[HSE12s] Cu2Al3 [P-3m1, trigonal], hafnium at the copper position (Hf_Cu), 1 in 12: DOS within ~0.4 eV of E_F = 0.231 states/eV per atom
[r²SCAN] AlInB4SbAs5 [Cm, monoclinic] (remark: doubtful): DOS within ~0.4 eV of E_F = 0.151 states/eV per atom
[r²SCAN] NiAs-type SnCu, antimony at the copper position (Sb_Cu), 1 in 16: DOS within ~0.4 eV of E_F = 0.344 states/eV per atom
[PBEsol] Ti3CrCuTe8 [R3m, rhombohedral]: DOS within ~0.4 eV of E_F = 0.484 states/eV per atom, DOS spin polarization near E_F = -1.18 %, largest single-site spin moment (m_max) = 2.808 μ_B, formation energy referenced to the F-43m phases of Ti4CuTe8 and Cr4CuTe8 = -4.272 meV atom⁻¹
[r²SCAN+rVV10+SOC] IrMoO5 [Amm2, orthorhombic] (remark: doubtful: the average over energy may be far from the value at the Fermi level itself, and can even change the other way): DOS within ~0.4 eV of E_F = 0.299 states/eV per atom
[r²SCAN] Mn2FePdCo2 [P4mm, tetragonal]: DOS within ~0.4 eV of E_F = 0.418 states/eV per atom, DOS spin polarization near E_F = 4.36 %, largest single-site spin moment (m_max) = 3.757 μ_B
[r²SCAN] V3Mn4Ga [Pmmm], Hg substituting for Ga, 1 in 4 (remark: doubtful): DOS within ~0.4 eV of E_F = 0.452 states/eV per atom, DOS spin polarization near E_F = 17.01 %, total magnetization of the cell = 19.17 μ_B, largest single-site spin moment (m_max) = 3.260 μ_B
[r²SCAN] Sc6CoAg2 [Amm2, orthorhombic], neutral silver vacancy (V_Ag), 27-atom cell: DOS within ~0.4 eV of E_F = 1.337 states/eV per atom
[r²SCAN] ThIrAl [P31m, trigonal], iron at the iridium position (Fe_Ir) (next to 3 Al and 6 Th), 1 in 9: DOS within ~0.4 eV of E_F = 0.642 states/eV per atom
[SOGGA] YbNi4B [P6/mmm], Pd substituting for Ni (6-fold site), 1 in 24 (remark: 4f moments left out): DOS within ~0.4 eV of E_F = 0.800 states/eV per atom, total magnetization of the cell = 0.001 μ_B, largest single-site spin moment (m_max) = 0.000 μ_B
[PBEsol] Ta2Nb2W7Mo [P3m1, trigonal]: DOS within ~0.4 eV of E_F = 0.480 states/eV per atom
[r²SCAN] IrCuAl2 [Fm-3m, cubic], neutral copper on the aluminum site (Cu_Al), 32-atom cell: DOS within ~0.4 eV of E_F = 0.344 states/eV per atom
[HISS] Hf2NiAsP [P63/mmc, hexagonal], platinum at the nickel position (Pt_Ni), 1 in 6: DOS within ~0.4 eV of E_F = 0.160 states/eV per atom
[SOGGA] Pd4Pt4Si3Ge [I4mm, tetragonal]: DOS within ~0.4 eV of E_F = 0.217 states/eV per atom, formation energy referenced to the P4/nmm phases of PdPtGe and PdPtSi = 2.118 meV atom⁻¹
[PBEsol] MgAg2Ga5 [Pbam], neutral Ag vacancy, 32-atom cell: DOS within ~0.4 eV of E_F = 0.331 states/eV per atom
[PBEsol] rock salt manganese mononitride, bismuth at the manganese position (Bi_Mn), 1 in 16 (remark: not the ground state): DOS within ~0.4 eV of E_F = 0.605 states/eV per atom, DOS spin polarization near E_F = -3.60 %, largest single-site spin moment (m_max) = 2.617 μ_B